{"compound": "CoCuSn2", "space_group": "P-3m1", "method": "PET-OMat-S (machine-learned potential)", "remark": "without LO-TO splitting", "maximum zone-center phonon frequency (no LO-TO splitting) [1/cm]": 229}
{"compound": "ZrPdGe", "space_group": "P21/m", "method": "PET-OMAD-S (machine-learned potential)", "remark": "without LO-TO splitting", "maximum zone-center phonon frequency (no LO-TO splitting) [1/cm]": 245}
{"compound": "rhombohedral Ti2GeN", "space_group": "R-3m", "method": "PBEsol", "remark": "without LO-TO splitting", "maximum zone-center phonon frequency (no LO-TO splitting) [1/cm]": 620}
{"compound": "orthorhombic Al2GaB2N5", "space_group": "Imm2", "method": "PBEsol", "remark": "without LO-TO splitting", "maximum zone-center phonon frequency (no LO-TO splitting) [1/cm]": 983}
{"compound": "rhombohedral SnGaBiTe", "space_group": "R3m", "method": "LDA", "remark": "without LO-TO splitting", "maximum zone-center phonon frequency (no LO-TO splitting) [1/cm]": 239}
{"compound": "monoclinic Ga5ZnAg6", "space_group": "C2/m", "method": "PET-OMAD-S (machine-learned potential)", "remark": "without LO-TO splitting", "maximum zone-center phonon frequency (no LO-TO splitting) [1/cm]": 178}
{"compound": "Ba2Pt6GaAs", "space_group": "R-3m", "method": "PET-OMat-S (machine-learned potential)", "remark": "without LO-TO splitting", "maximum zone-center phonon frequency (no LO-TO splitting) [1/cm]": 265}
{"compound": "tetragonal GaFeMn", "space_group": "I4mm", "method": "PBEsol", "remark": "without LO-TO splitting", "maximum zone-center phonon frequency (no LO-TO splitting) [1/cm]": 300}
{"compound": "tetragonal Ag3AsS4", "space_group": "I-42m", "method": "PBEsol", "remark": "without LO-TO splitting", "maximum zone-center phonon frequency (no LO-TO splitting) [1/cm]": 349}
{"compound": "MnSnS4", "space_group": "P2/m", "method": "rVV10", "remark": "without LO-TO splitting", "maximum zone-center phonon frequency (no LO-TO splitting) [1/cm]": 319}
{"compound": "Mn2FeCo", "space_group": "R3m", "method": "MEAM (force field)", "remark": "without LO-TO splitting", "maximum zone-center phonon frequency (no LO-TO splitting) [1/cm]": 268}
{"compound": "In3Ga2PSb4", "space_group": "Imm2", "method": "PBEsol", "remark": "without LO-TO splitting", "maximum zone-center phonon frequency (no LO-TO splitting) [1/cm]": 284}
{"compound": "CoAg", "space_group": "P-3m1", "method": "PBEsol", "remark": "without LO-TO splitting", "maximum zone-center phonon frequency (no LO-TO splitting) [1/cm]": 296}
{"compound": "tetragonal CaSrGe", "space_group": "P4/nmm", "method": "MACE-MPA-0 (machine-learned potential)", "remark": "without LO-TO splitting", "maximum zone-center phonon frequency (no LO-TO splitting) [1/cm]": 206}
{"compound": "monoclinic SnZrS4", "space_group": "C2/c", "method": "PET-OMat-S+D3(BJ) (machine-learned potential)", "remark": "without LO-TO splitting", "maximum zone-center phonon frequency (no LO-TO splitting) [1/cm]": 335}
{"compound": "monoclinic NiCo2Ru2Si10", "space_group": "C2/m", "method": "PET-OMat-S (machine-learned potential)", "remark": "without LO-TO splitting", "maximum zone-center phonon frequency (no LO-TO splitting) [1/cm]": 418}
{"compound": "La4GeSb", "space_group": "P21/m", "method": "SevenNet-l3i5 (machine-learned potential)", "remark": "doubtful: it relaxed to a cell whose proportions differ from the given one's by over 8%; without LO-TO splitting", "maximum zone-center phonon frequency (no LO-TO splitting) [1/cm]": 158}
{"compound": "Sn3Se4", "space_group": "R-3m", "method": "rVV10", "remark": "without LO-TO splitting", "maximum zone-center phonon frequency (no LO-TO splitting) [1/cm]": 178}
{"compound": "tetragonal Rh2HfY2", "space_group": "P4/mbm", "method": "PBEsol", "remark": "without LO-TO splitting", "maximum zone-center phonon frequency (no LO-TO splitting) [1/cm]": 189}
{"compound": "rhombohedral AlMo4Nb2Ti", "space_group": "R-3m", "method": "PBEsol", "remark": "without LO-TO splitting", "maximum zone-center phonon frequency (no LO-TO splitting) [1/cm]": 316}
{"compound": "MgMnPd6", "space_group": "I4mm", "method": "PBEsol", "remark": "without LO-TO splitting", "maximum zone-center phonon frequency (no LO-TO splitting) [1/cm]": 265}
{"compound": "cubic SnNiNb", "space_group": "F-43m", "method": "PBEsol", "remark": "without LO-TO splitting", "maximum zone-center phonon frequency (no LO-TO splitting) [1/cm]": 224}
{"compound": "trigonal Ag2LaLiP2", "space_group": "P-3m1", "method": "PBEsol", "remark": "without LO-TO splitting", "maximum zone-center phonon frequency (no LO-TO splitting) [1/cm]": 333}
{"compound": "tetragonal Fe2BaSi2", "space_group": "I4/mmm", "method": "PBEsol", "remark": "without LO-TO splitting", "maximum zone-center phonon frequency (no LO-TO splitting) [1/cm]": 437}
{"compound": "Ti6CBi2", "space_group": "I4/mmm", "method": "PBEsol", "remark": "without LO-TO splitting", "maximum zone-center phonon frequency (no LO-TO splitting) [1/cm]": 562}
{"compound": "tetragonal Cu2RuTa", "space_group": "I4/mmm", "method": "PET-MAD-S 1.6 (machine-learned potential)", "remark": "without LO-TO splitting", "maximum zone-center phonon frequency (no LO-TO splitting) [1/cm]": 236}
{"compound": "Rb2NiSb2", "space_group": "Cmcm", "method": "SevenNet-0 (machine-learned potential)", "remark": "without LO-TO splitting", "maximum zone-center phonon frequency (no LO-TO splitting) [1/cm]": 172}
{"compound": "monoclinic ordered WS1.5Te0.5", "space_group": "C2/m", "method": "PET-MAD-S 1.6+D3(BJ) (machine-learned potential)", "remark": "without LO-TO splitting", "maximum zone-center phonon frequency (no LO-TO splitting) [1/cm]": 409}
{"compound": "tetragonal Ga2Ru2Sc", "space_group": "P4/mbm", "method": "MACE-MPA-0 (machine-learned potential)", "remark": "without LO-TO splitting", "maximum zone-center phonon frequency (no LO-TO splitting) [1/cm]": 272}
{"compound": "rhombohedral Zn2PtCa", "space_group": "R3m", "method": "PET-OMat-S (machine-learned potential)", "remark": "without LO-TO splitting", "maximum zone-center phonon frequency (no LO-TO splitting) [1/cm]": 202}
{"compound": "monoclinic CuAuPd3", "space_group": "C2/c", "method": "EAM (force field)", "remark": "without LO-TO splitting", "maximum zone-center phonon frequency (no LO-TO splitting) [1/cm]": 205}
{"compound": "trigonal InMnCsCl6", "space_group": "P312", "method": "PBEsol", "remark": "without LO-TO splitting", "maximum zone-center phonon frequency (no LO-TO splitting) [1/cm]": 265}